With MACE-MPA-0 (machine-learned potential), we obtain for hexagonal ZrNbN2 (No. 187) (+1% biaxial strain parallel to (0001), zero out-of-plane strain) (remark: without LO-TO splitting) a highest zone-center phonon frequency of 613 cm⁻¹.
Calculations on InAlN2 (P3m1) (+2.25% uniaxial strain along [1-100], other dimensions held) with PET-OMat-S (machine-learned potential) yield an energy relative to the unstrained cell of 5.207 meV/atom and a uniaxial stress, positive in tension of 5.535 GPa.
Calculations on monoclinic HfTi3O8 (No. 8) (-2.4% equibiaxial strain in (001)) with GFN1-xTB (tight binding) yield an energy relative to the unstrained cell of 11.04 meV/atom and a mean in-plane stress, positive in tension of -6.812 GPa.
Calculations on Tl3I2Br (P-6m2) with DFT-PBE yield a hole mass (harmonic mean over directions) of 0.387 m_e, a shear modulus (Hill average) of 5.17 GPa, a Young's modulus (Hill average) of 13.83 GPa, an elastic constant C11 of 17.45 GPa and an elastic constant C12 of 11.24 GPa.